Simulation summary

| Formula | Space group | System | Theory | Hole conductivity effective mass (directional harmonic mean) [m₀] |
|---|---|---|---|---|
| rhombohedral AgRb2Fr3SbP | R3m | - | r2SCAN | 1.065 |
| monoclinic TiSi2O6 | C2 | uniaxially strained by +1.2% along [010] | r2SCAN | 2.791 |